Relaxed structures from a DFT study of interstitial Ag in HfZrO4 (P-1)

They can include metastable forms and reference structures, such as a clean host or a free molecule. Learned potentials proposed many of the starting structures, and made any amorphous part.

A periodic cell (AgHf24O96Zr24, charge +1), relaxed in r2SCAN with forces of up to 0.15 eV/Å left:
145
Lattice="4.2063 -10.4216 -5.2528 -4.2767 -10.3946 5.2606 -6.9153 -0.0147 -10.4522" pbc="T T T"
Zr -3.607 -10.669 -14.159
O -2.525 -9.066 -12.977
O -4.309 -6.098 -12.255
O -4.327 -11.313 -12.248
Zr -0.947 -10.246 -11.997
Hf -3.141 -7.609 -11.554
Hf -3.16 -12.826 -11.545
O -4.853 -8.69 -11.256
O -4.861 -13.915 -11.243
O -6.794 -16.913 -10.579
O -6.707 -11.708 -10.552
O -1.582 -11.705 -10.584
O -6.687 -6.498 -10.559
O -6.663 -1.295 -10.539
O -2.032 -9.153 -10.363
O -4.092 -17.14 -9.798
O -3.9 -12.16 -9.651
O -3.877 -6.97 -9.647
Hf -5.827 -18.419 -9.458
Hf -5.62 -13.239 -9.351
Hf -5.603 -8.034 -9.359
Hf -0.479 -8.04 -9.379
Hf -5.601 -2.855 -9.352
Zr -7.888 -15.836 -8.917
Zr -2.69 -15.773 -8.923
Zr -7.821 -10.65 -8.91
Zr -2.716 -10.641 -8.938
Zr -2.69 -5.451 -8.94
Zr -7.819 -5.434 -8.934
O 0.699 -9.542 -8.67
O -4.433 -4.373 -8.654
O -4.419 -14.704 -8.602
O -4.442 -9.546 -8.644
O -6.293 -16.979 -7.962
O -1.126 -11.768 -7.967
O -1.104 -6.576 -7.964
O -6.248 -11.781 -7.937
O -6.24 -6.575 -7.936
O -6.238 -1.402 -7.921
O -6.758 -14.279 -7.711
O -1.617 -14.249 -7.728
O -6.744 -9.059 -7.695
O -1.617 -9.06 -7.738
O -6.73 -3.879 -7.702
O -8.572 -6.107 -7.064
O -3.4 -16.47 -6.958
O -8.544 -11.292 -6.969
O -3.429 -11.288 -7.012
O 1.706 -11.289 -7.032
O -3.41 -6.096 -7.012
Zr -0.037 -10.201 -6.757
Zr -5.169 -15.4 -6.72
Zr -5.158 -10.192 -6.723
Zr -5.131 -5 -6.731
Hf -7.394 -12.84 -6.309
Hf -2.261 -12.798 -6.302
Hf -7.39 -7.569 -6.325
Hf -2.239 -7.605 -6.311
Hf -2.152 -17.97 -6.122
O 1.133 -8.667 -6.056
O -3.95 -19.106 -6.007
O -9.124 -13.886 -6.007
O -3.972 -13.882 -6.007
O -3.975 -8.669 -6.009
O -9.126 -8.644 -6.012
O -3.945 -3.464 -6.033
O -5.831 -16.913 -5.326
O -0.641 -16.854 -5.272
O -5.823 -11.715 -5.328
O -0.687 -11.691 -5.34
O -5.839 -6.497 -5.297
O -0.68 -6.486 -5.342
O -6.291 -14.359 -5.095
O -1.166 -14.326 -5.106
O -6.307 -9.149 -5.056
O -1.165 -9.139 -5.113
O -6.251 -3.918 -5.095
O -1.141 -3.92 -5.115
O -8.11 -12.258 -4.381
O -3.011 -12.15 -4.406
O 2.126 -12.159 -4.427
O 2.129 -6.969 -4.426
O -2.988 -6.941 -4.407
O -2.976 -1.729 -4.422
O -3.003 -17.35 -4.347
Hf -4.719 -13.241 -4.119
Hf 0.406 -13.22 -4.141
Hf -4.68 -8.017 -4.105
Hf 0.409 -8.032 -4.138
Hf -4.68 -2.801 -4.127
Zr -1.811 -15.795 -3.658
Zr -6.961 -10.752 -3.726
Zr -1.806 -10.639 -3.7
Zr -1.79 -5.421 -3.7
O -8.885 -9.772 -3.562
O -3.559 -14.735 -3.402
O 1.565 -14.74 -3.439
O -3.528 -9.539 -3.408
O 1.578 -9.55 -3.438
O -3.518 -4.315 -3.417
Ag -7.656 -8.078 -3.037
O -0.254 -16.974 -2.705
O -5.365 -11.778 -2.708
O -0.226 -11.772 -2.721
O -0.215 -6.566 -2.728
O -5.302 -6.53 -2.669
O -0.743 -19.465 -2.48
O -5.877 -14.259 -2.471
O -0.732 -14.256 -2.48
O -0.719 -9.057 -2.488
O -0.705 -3.842 -2.495
O -5.776 -9.04 -2.411
O -2.561 -16.458 -1.76
O -7.672 -11.27 -1.783
O -2.523 -11.286 -1.773
O -2.505 -6.067 -1.773
Zr -4.297 -15.377 -1.483
Zr 0.853 -15.394 -1.521
Zr -4.233 -10.189 -1.478
Zr 0.862 -10.191 -1.511
Zr -4.224 -4.956 -1.494
Zr 0.874 -4.988 -1.52
Hf -1.438 -18.003 -1.102
Hf -6.499 -12.789 -1.052
Hf -1.365 -12.798 -1.06
Hf -1.344 -7.594 -1.076
Hf -1.322 -2.377 -1.074
O -3.093 -13.859 -0.78
O -3.063 -8.661 -0.768
O -3.044 -3.44 -0.791
O -4.931 -11.669 -0.079
O -0.373 -19.552 0.099
O -0.271 -14.339 0.129
O -0.256 -9.133 0.131
O -0.247 -3.921 0.12
O -5.354 -9.105 0.198
O -2.114 -12.146 0.839
O -2.078 -6.95 0.826
Hf -3.843 -13.209 1.117
Hf -3.773 -8.015 1.163
Zr -6.054 -10.617 1.574
O -2.685 -14.729 1.819
O -2.633 -9.541 1.838
O -4.464 -11.75 2.541
Zr -3.366 -10.192 3.748

A periodic cell (AgHf24O96Zr24, charge +3), relaxed in r2SCAN:
145
Lattice="4.2063 -10.4216 -5.2528 -4.2767 -10.3946 5.2606 -6.9153 -0.0147 -10.4522" pbc="T T T"
Zr -3.663 -10.687 -14.176
O -2.523 -9.09 -13.023
O -4.332 -11.314 -12.257
O -4.311 -6.088 -12.259
Zr -1.003 -10.335 -11.987
Hf -3.166 -7.616 -11.573
Hf -3.189 -12.837 -11.548
O -4.879 -13.904 -11.25
O -4.854 -8.699 -11.27
O -6.81 -16.92 -10.606
O -6.709 -11.718 -10.558
O -1.602 -11.726 -10.579
O -6.68 -6.495 -10.557
O -6.681 -1.303 -10.552
O -1.984 -9.158 -10.395
O -3.868 -6.976 -9.666
O -4.034 -17.344 -9.606
O -3.907 -12.173 -9.645
Hf -5.958 -18.438 -9.543
Hf -5.629 -13.238 -9.361
Hf -5.606 -8.033 -9.369
Hf -0.487 -7.999 -9.366
Hf -5.594 -2.835 -9.372
Zr -7.925 -15.829 -8.934
Zr -2.65 -15.723 -8.948
Zr -7.822 -10.661 -8.927
Zr -2.723 -10.642 -8.938
Zr -7.805 -5.429 -8.908
Zr -2.707 -5.442 -8.948
O -4.44 -9.545 -8.653
O 0.682 -9.539 -8.735
O -4.429 -4.349 -8.662
O -4.44 -14.764 -8.637
O -6.319 -16.987 -7.989
O -1.132 -11.779 -7.972
O -1.11 -6.571 -7.982
O -6.252 -11.781 -7.936
O -6.237 -6.585 -7.927
O -6.224 -1.365 -7.939
Ag -3.964 -18.228 -7.838
O -1.622 -9.052 -7.754
O -6.776 -14.259 -7.716
O -1.636 -14.272 -7.743
O -6.749 -9.067 -7.699
O -6.727 -3.858 -7.709
O -3.428 -16.532 -6.975
O -8.564 -11.29 -7
O -3.43 -11.289 -7.02
O 1.698 -11.284 -7.048
O -3.418 -6.093 -7.028
O -8.54 -6.096 -6.946
Zr -0.054 -10.209 -6.773
Zr -5.255 -15.348 -6.728
Zr -5.152 -10.196 -6.733
Zr -5.136 -4.995 -6.743
Hf -7.413 -12.79 -6.295
Hf -2.265 -12.803 -6.309
Hf -7.372 -7.638 -6.316
Hf -2.253 -7.605 -6.312
O -3.895 -19.11 -6.068
O 1.101 -8.661 -6.091
O -9.118 -13.872 -5.997
O -3.976 -13.922 -6.031
O -9.162 -8.662 -6.007
O -3.99 -8.661 -6.016
O -3.952 -3.465 -6.036
O -5.821 -16.907 -5.362
O -0.695 -11.697 -5.352
O -0.69 -6.485 -5.35
O -5.817 -11.698 -5.318
O -5.875 -6.479 -5.286
O -6.319 -14.335 -5.103
O -1.178 -14.334 -5.13
O -6.315 -9.125 -5.06
O -1.179 -9.143 -5.125
O -6.257 -3.911 -5.103
O -1.15 -3.919 -5.124
O -2.975 -17.368 -4.416
O -3.018 -12.16 -4.424
O 2.112 -12.183 -4.433
O -8.159 -12.112 -4.39
O 2.13 -6.986 -4.448
O -3.006 -6.938 -4.411
O -2.982 -1.732 -4.431
Hf 0.392 -8.03 -4.152
Hf -4.723 -13.242 -4.127
Hf 0.39 -13.232 -4.144
Hf -4.693 -8.021 -4.108
Hf -4.67 -2.8 -4.133
Zr -1.824 -15.795 -3.677
Zr -6.881 -10.685 -3.694
Zr -1.809 -10.64 -3.716
Zr -1.786 -5.427 -3.71
O 1.553 -9.556 -3.456
O 1.565 -14.76 -3.435
O -3.572 -14.741 -3.421
O -3.55 -9.551 -3.423
O -8.708 -9.502 -3.447
O -3.528 -4.324 -3.425
O -0.262 -16.973 -2.713
O -5.36 -11.773 -2.705
O -0.232 -11.776 -2.73
O -0.211 -6.567 -2.733
O -5.336 -6.546 -2.658
O -0.752 -19.466 -2.509
O -5.884 -14.251 -2.485
O -0.743 -14.262 -2.499
O -0.733 -9.056 -2.496
O -0.712 -3.847 -2.499
O -5.817 -9.044 -2.433
O -2.587 -16.463 -1.792
O -7.696 -11.268 -1.785
O -2.519 -11.287 -1.784
O -2.497 -6.066 -1.773
Zr -4.314 -15.37 -1.494
Zr 0.844 -15.396 -1.531
Zr -4.212 -10.203 -1.488
Zr 0.842 -10.195 -1.52
Zr 0.865 -4.982 -1.513
Zr -4.196 -4.95 -1.505
Hf -1.483 -18.005 -1.149
Hf -6.507 -12.793 -1.059
Hf -1.369 -12.81 -1.071
Hf -1.336 -7.593 -1.078
Hf -1.334 -2.39 -1.085
Hf -6.179 -7.593 -0.878
O -3.1 -13.867 -0.792
O -3.075 -8.636 -0.782
O -3.055 -3.439 -0.797
O -4.942 -11.668 -0.087
O -4.788 -6.425 -0.021
O -0.432 -19.592 0.053
O -0.278 -14.349 0.118
O -0.254 -9.137 0.121
O -0.249 -3.926 0.122
O -5.326 -9.111 0.185
O -2.12 -12.151 0.823
O -2.044 -6.962 0.862
Hf -3.851 -13.207 1.102
Hf -3.737 -8.012 1.18
Zr -6.065 -10.621 1.562
O -2.701 -14.73 1.816
O -2.634 -9.555 1.822
O -4.478 -11.756 2.53
Zr -3.397 -10.222 3.708

A periodic cell (AgHf24O96Zr24, charge -1), relaxed in r2SCAN:
145
Lattice="4.2063 -10.4216 -5.2528 -4.2767 -10.3946 5.2606 -6.9153 -0.0147 -10.4522" pbc="T T T"
Zr -3.638 -10.684 -14.197
O -2.522 -9.15 -12.97
O -4.33 -11.267 -12.305
O -4.318 -6.103 -12.27
Zr -0.928 -10.246 -11.984
Hf -3.174 -12.79 -11.593
Hf -3.152 -7.624 -11.564
O -4.955 -13.731 -11.411
O -4.881 -8.69 -11.27
O -6.756 -11.678 -10.575
O -1.57 -11.705 -10.599
O -6.712 -6.502 -10.556
O -6.692 -1.322 -10.579
O -2.063 -9.148 -10.361
O -2.063 -14.309 -10.349
O -3.954 -12.037 -9.785
Ag -5.015 -15.955 -9.699
O -3.905 -6.963 -9.664
Hf -5.555 -13.296 -9.391
Hf -5.625 -8.035 -9.361
Hf -0.504 -8.031 -9.402
Hf -5.603 -2.852 -9.378
Hf -5.668 -18.603 -9.334
Zr -2.734 -10.652 -8.968
Zr -2.705 -5.455 -8.961
Zr -7.855 -15.84 -8.949
Zr -7.847 -10.664 -8.932
Zr -7.844 -5.448 -8.913
Zr -2.589 -15.731 -8.838
O 0.669 -9.55 -8.697
O -4.44 -4.359 -8.667
O -4.454 -9.529 -8.646
O -4.023 -14.064 -8.193
O -1.165 -11.787 -8.006
O -1.126 -6.581 -7.977
O -6.245 -1.408 -7.961
O -6.337 -17.113 -7.929
O -6.287 -11.796 -7.949
O -6.258 -6.583 -7.938
O -6.764 -14.289 -7.707
O -1.502 -14.283 -7.701
O -6.77 -9.072 -7.709
O -1.633 -9.068 -7.741
O -6.747 -3.886 -7.716
O -3.465 -16.484 -7.066
O 1.674 -11.312 -7.059
O -8.588 -11.307 -7.005
O -3.466 -11.315 -7.039
O -8.586 -6.115 -6.989
O -3.431 -6.102 -7.033
Zr -5.157 -15.332 -6.759
Zr -5.185 -10.217 -6.75
Zr -0.074 -10.229 -6.774
Zr -5.157 -4.993 -6.737
Hf -2.365 -12.864 -6.355
Hf -2.306 -18.014 -6.341
Hf -7.404 -12.817 -6.307
Hf -7.387 -7.631 -6.279
Hf -2.27 -7.616 -6.325
O -4.027 -19.086 -6.059
O 1.125 -8.717 -6.054
O -9.13 -13.888 -6.018
O -9.127 -8.692 -6.01
O -3.988 -8.685 -6.036
O -3.948 -3.479 -6.036
O -3.92 -14.041 -5.782
O -0.731 -16.918 -5.356
O -0.755 -11.74 -5.393
O -0.701 -6.514 -5.351
O -5.856 -16.89 -5.333
O -5.828 -11.728 -5.327
O -5.816 -6.463 -5.319
O -1.176 -14.37 -5.123
O -6.325 -14.334 -5.096
O -6.28 -9.186 -5.12
O -1.187 -9.162 -5.126
O -1.153 -3.944 -5.112
O -3.07 -17.345 -4.451
O 2.085 -12.166 -4.461
O -8.148 -12.184 -4.399
O -3.06 -12.143 -4.433
O -3.016 -6.965 -4.421
O 2.087 -6.959 -4.449
O -2.978 -1.746 -4.424
O -7.963 -7.253 -4.268
Hf 0.355 -13.229 -4.171
Hf 0.396 -8.043 -4.153
Hf -4.755 -13.259 -4.075
Hf -4.746 -8.028 -4.143
Hf -4.674 -2.81 -4.136
Zr -1.87 -15.842 -3.723
Zr -6.948 -10.67 -3.698
Zr -1.857 -10.651 -3.729
Zr -1.806 -5.452 -3.717
O 1.535 -14.753 -3.473
O 1.559 -9.55 -3.461
O -8.74 -9.679 -3.426
O -3.578 -9.53 -3.428
O -3.514 -4.352 -3.442
O -3.564 -14.728 -3.331
O -0.296 -16.963 -2.765
O -0.26 -11.76 -2.759
O -5.38 -11.767 -2.693
O -5.315 -6.572 -2.692
O -0.218 -6.58 -2.732
O -0.779 -19.469 -2.509
O -5.895 -14.268 -2.466
O -0.795 -14.233 -2.543
O -5.888 -9.058 -2.495
O -0.743 -9.064 -2.498
O -0.712 -3.86 -2.502
O -2.596 -16.516 -1.799
O -7.672 -11.297 -1.761
O -2.576 -11.273 -1.804
O -2.498 -6.093 -1.787
Zr 0.771 -15.344 -1.572
Zr -4.302 -15.396 -1.479
Zr -4.286 -10.178 -1.506
Zr 0.845 -10.198 -1.527
Zr -4.203 -5.004 -1.469
Zr 0.876 -5 -1.534
Hf -1.449 -18.022 -1.098
Hf -6.504 -12.801 -1.056
Hf -1.392 -12.791 -1.083
Hf -1.349 -7.613 -1.077
Hf -1.343 -2.397 -1.096
O -3.137 -13.853 -0.789
O -3.089 -8.664 -0.795
O -3.052 -3.469 -0.8
O 0.058 -16.956 -0.172
O -4.951 -11.674 -0.087
O -0.326 -19.587 0.109
O -0.438 -14.278 0.056
O -5.423 -9.117 0.125
O -0.279 -9.123 0.125
O -0.262 -3.94 0.116
O -2.168 -12.117 0.811
O -2.125 -6.942 0.818
Hf -3.852 -13.223 1.109
Hf -3.842 -8.013 1.1
Zr -6.075 -10.612 1.544
O -2.683 -14.728 1.811
O -2.673 -9.528 1.811
O -4.5 -11.758 2.521
Zr -3.396 -10.196 3.712

A periodic cell (AgHf24O96Zr24, charge -3), relaxed in r2SCAN:
145
Lattice="4.2063 -10.4216 -5.2528 -4.2767 -10.3946 5.2606 -6.9153 -0.0147 -10.4522" pbc="T T T"
Zr -3.635 -10.686 -14.2
O -2.531 -9.134 -12.974
O -4.347 -11.278 -12.317
O -4.302 -6.099 -12.276
Zr -0.933 -10.225 -11.997
Hf -3.18 -12.791 -11.585
Hf -3.138 -7.606 -11.569
O -4.94 -13.741 -11.351
O -4.879 -8.686 -11.269
O -6.757 -11.676 -10.567
O -1.57 -11.69 -10.612
O -6.714 -6.5 -10.556
O -6.694 -1.336 -10.58
O -2.094 -14.294 -10.358
O -2.06 -9.135 -10.364
O -3.961 -11.972 -9.797
Ag -4.943 -15.773 -9.658
O -3.909 -6.949 -9.666
Hf -5.673 -18.548 -9.367
Hf -5.538 -13.229 -9.356
Hf -5.631 -8.021 -9.362
Hf -0.498 -8.015 -9.404
Hf -5.609 -2.856 -9.371
Zr -7.805 -15.841 -8.967
Zr -2.724 -10.623 -8.972
Zr -2.704 -5.444 -8.969
Zr -7.859 -10.657 -8.926
Zr -7.864 -5.431 -8.901
Zr -2.509 -15.753 -8.837
O 0.658 -9.558 -8.701
O -4.449 -4.361 -8.655
O -4.454 -9.498 -8.636
O -3.994 -13.831 -8.028
O -1.176 -11.771 -8.037
O -1.127 -6.573 -7.972
O -6.249 -1.397 -7.968
O -6.301 -17.104 -7.915
O -6.288 -11.755 -7.937
O -6.265 -6.576 -7.939
O -6.772 -14.257 -7.707
O -1.473 -14.256 -7.688
O -6.781 -9.062 -7.714
O -1.635 -9.051 -7.742
O -6.764 -3.876 -7.723
O 1.658 -11.324 -7.06
O -3.341 -16.454 -7.001
O -8.594 -11.316 -7.004
O -3.457 -11.259 -7.027
O -8.572 -6.086 -6.965
O -3.433 -6.094 -7.027
Zr -5.082 -15.356 -6.852
Zr -0.105 -10.256 -6.774
Zr -5.195 -10.198 -6.746
Zr -5.175 -4.994 -6.724
Hf -2.485 -12.915 -6.405
Hf -2.271 -18.02 -6.33
Hf -7.395 -12.829 -6.3
Hf -7.409 -7.622 -6.278
Hf -2.276 -7.606 -6.322
O -4.023 -19.073 -6.061
O -9.131 -13.891 -6.006
O -9.143 -8.697 -6.043
O -3.992 -8.671 -6.034
O 1.102 -8.741 -6.049
O -3.951 -3.478 -6.03
O -3.902 -14.141 -5.681
O -0.775 -11.756 -5.403
O -5.847 -16.884 -5.327
O -0.709 -16.928 -5.324
O -5.83 -11.724 -5.327
O -5.818 -6.481 -5.321
O -0.705 -6.521 -5.343
O -1.178 -14.386 -5.122
O -6.354 -14.309 -5.072
O -6.288 -9.184 -5.117
O -1.206 -9.172 -5.126
O -1.157 -3.945 -5.1
O 2.074 -12.16 -4.466
O -3.098 -12.144 -4.455
O -3.054 -17.361 -4.42
O -8.16 -12.182 -4.392
O -3.015 -6.967 -4.416
O 2.078 -6.97 -4.449
O -2.982 -1.753 -4.418
O -8.017 -7.247 -4.321
Hf 0.341 -13.24 -4.173
Hf 0.391 -8.049 -4.152
Hf -4.777 -13.282 -4.058
Hf -4.744 -8.035 -4.135
Hf -4.689 -2.823 -4.138
Zr -1.869 -10.681 -3.75
Zr -1.874 -15.834 -3.717
Zr -6.962 -10.664 -3.697
Zr -1.806 -5.454 -3.699
O 1.558 -9.549 -3.455
O 1.53 -14.742 -3.449
O -8.747 -9.661 -3.438
O -3.58 -9.541 -3.429
O -3.497 -4.351 -3.431
O -3.561 -14.715 -3.276
O -0.318 -16.974 -2.758
O -0.259 -11.756 -2.765
O -5.394 -11.774 -2.685
O -0.203 -6.589 -2.725
O -0.827 -14.229 -2.551
O -5.217 -6.632 -2.641
O -0.787 -19.483 -2.512
O -5.894 -9.087 -2.491
O -0.748 -9.069 -2.496
O -0.704 -3.861 -2.494
O -5.91 -14.275 -2.448
O -2.608 -16.516 -1.783
O -7.684 -11.293 -1.761
O -2.586 -11.292 -1.819
O -2.475 -6.082 -1.767
Zr -4.307 -15.392 -1.457
Zr 0.731 -15.38 -1.528
Zr -4.284 -10.189 -1.507
Zr 0.846 -10.194 -1.531
Zr -4.214 -5.011 -1.464
Zr 0.891 -5.002 -1.542
Hf -1.478 -18.04 -1.101
Hf -1.384 -12.802 -1.085
Hf -1.348 -7.612 -1.074
Hf -1.35 -2.405 -1.09
Hf -6.515 -12.797 -1.048
O -3.148 -13.846 -0.775
O -3.088 -8.669 -0.793
O -3.043 -3.483 -0.784
O 0.039 -17.034 -0.172
O -4.957 -11.677 -0.085
O -0.491 -14.283 0.048
O -0.334 -19.612 0.101
O -5.413 -9.128 0.131
O -0.279 -9.122 0.126
O -0.265 -3.942 0.117
O -2.174 -12.104 0.809
O -2.121 -6.954 0.837
Hf -3.844 -13.232 1.117
Hf -3.849 -8.013 1.111
Zr -6.084 -10.619 1.549
O -2.673 -14.722 1.817
O -2.684 -9.536 1.811
O -4.507 -11.765 2.524
Zr -3.408 -10.207 3.718

A periodic cell (AgHf24O96Zr24, charge -2, atomic moments summing to 0.8 μB), relaxed in r2SCAN:
145
Lattice="4.2063 -10.4216 -5.2528 -4.2767 -10.3946 5.2606 -6.9153 -0.0147 -10.4522" pbc="T T T"
Zr -3.583 -10.649 -14.206
O -2.514 -9.093 -12.97
O -4.336 -11.307 -12.266
O -4.33 -6.127 -12.263
Zr -0.852 -10.165 -12.066
Hf -3.165 -12.825 -11.559
Hf -3.135 -7.641 -11.563
O -4.899 -13.895 -11.267
O -4.872 -8.701 -11.275
O -6.775 -16.882 -10.57
O -6.733 -11.708 -10.556
O -1.592 -11.704 -10.584
O -6.712 -6.534 -10.578
O -2.083 -9.136 -10.345
O -3.978 -17.199 -9.799
O -3.926 -12.162 -9.663
O -3.894 -6.994 -9.656
Hf -5.557 -18.471 -9.379
Hf -5.644 -13.238 -9.358
Hf -5.621 -8.062 -9.375
Hf -0.505 -8.081 -9.331
Hf -5.618 -2.969 -9.349
Zr -2.747 -15.846 -8.968
Zr -2.72 -10.655 -8.964
Zr -2.694 -5.481 -8.955
Zr -7.867 -15.87 -8.925
Zr -7.867 -10.653 -8.912
Zr -7.862 -5.47 -8.944
O -4.459 -9.566 -8.66
O -4.48 -4.479 -8.686
O -4.47 -14.72 -8.636
O 0.692 -9.547 -8.58
O -1.142 -11.783 -7.97
O -6.263 -6.613 -7.963
O -6.301 -16.987 -7.942
O -6.272 -11.786 -7.94
O -1.127 -6.583 -7.947
O -6.289 -1.508 -7.924
O -6.792 -14.275 -7.705
O -1.649 -14.266 -7.739
O -6.767 -9.092 -7.723
O -1.639 -9.083 -7.718
O -6.748 -3.932 -7.716
O -8.56 -6.049 -7.061
O -3.478 -16.493 -7.029
O -8.599 -11.329 -7.004
O -3.449 -11.307 -7.029
O 1.668 -11.32 -7.039
O -3.419 -6.112 -7.019
Zr -5.204 -15.414 -6.742
Zr -5.186 -10.205 -6.728
Zr -0.043 -10.209 -6.731
Zr -5.153 -5.021 -6.732
Hf -2.421 -18.084 -6.374
Hf -7.409 -12.831 -6.273
Hf -2.292 -12.819 -6.321
Hf -7.394 -7.575 -6.338
Hf -2.253 -7.615 -6.309
O -9.172 -8.503 -6.147
O -3.971 -3.473 -6.06
O -9.149 -13.904 -6.015
O -4.007 -13.884 -6.03
O -3.963 -8.7 -6.028
O 1.119 -8.661 -6.047
O -3.941 -19.259 -5.754
O -0.784 -16.956 -5.398
O -5.846 -16.932 -5.323
O -5.833 -11.686 -5.324
O -0.721 -11.724 -5.346
O -5.789 -6.478 -5.348
O -0.696 -6.494 -5.344
O -6.3 -14.393 -5.112
O -1.21 -14.374 -5.124
O -1.169 -9.155 -5.107
O -6.309 -9.068 -5.115
O -6.288 -3.926 -5.107
O -1.155 -3.943 -5.126
O -3.088 -17.351 -4.43
O -3.031 -12.175 -4.414
O 2.064 -12.167 -4.443
Ag -9.23 -10.653 -4.433
O -3.003 -6.964 -4.419
O 2.09 -6.929 -4.446
O -2.994 -1.767 -4.415
O -8.007 -12.449 -4.288
Hf 0.375 -13.252 -4.152
Hf -4.769 -13.226 -4.132
Hf -4.71 -8.037 -4.134
Hf 0.408 -8.038 -4.149
Hf -4.724 -2.81 -4.144
Zr -1.881 -15.869 -3.733
Zr -1.826 -10.658 -3.707
Zr -1.825 -5.434 -3.712
Zr -6.841 -10.509 -3.565
O 1.539 -14.755 -3.461
O -3.596 -14.739 -3.425
O -3.519 -9.558 -3.432
O 1.575 -9.544 -3.449
O -3.564 -4.35 -3.443
O -8.213 -8.734 -2.887
O -0.277 -16.968 -2.76
O -5.398 -6.569 -2.763
O -5.308 -11.797 -2.668
O -0.233 -11.791 -2.728
O -0.245 -6.575 -2.737
O -0.819 -19.44 -2.54
O -5.907 -14.275 -2.489
O -0.762 -14.273 -2.496
O -0.727 -9.068 -2.499
O -0.73 -3.869 -2.511
O -5.709 -9.056 -2.435
O -2.594 -16.487 -1.803
O -2.51 -11.299 -1.778
O -2.557 -6.103 -1.803
O -7.62 -11.254 -1.717
Zr -4.302 -15.394 -1.506
Zr 0.829 -15.404 -1.528
Zr -4.231 -10.218 -1.467
Zr 0.86 -10.208 -1.533
Zr -4.309 -5.024 -1.518
Zr 0.862 -5.014 -1.542
Hf -1.403 -18.006 -1.08
Hf -6.506 -12.808 -1.07
Hf -1.369 -12.822 -1.074
Hf -1.367 -7.609 -1.091
Hf -1.398 -2.417 -1.098
O -3.108 -13.877 -0.792
O -3.069 -8.683 -0.794
O -3.106 -3.507 -0.8
O 0.112 -1.381 -0.157
O -4.938 -11.711 -0.081
O -0.463 -19.488 0.063
O -0.297 -14.329 0.13
O -5.403 -9.164 0.135
O -0.279 -9.147 0.114
O -0.276 -3.985 0.102
O -2.142 -12.157 0.822
O -2.144 -6.949 0.79
Hf -3.861 -13.225 1.11
Hf -3.875 -8.022 1.082
Zr -6.092 -10.629 1.54
O -2.692 -14.741 1.815
O -2.683 -9.532 1.781
O -4.523 -11.761 2.503
Zr -3.452 -10.149 3.691
